DFT results

Cd2Cl3Br (P3m1) | PBE+D3(BJ) | bulk modulus K: 20 GPa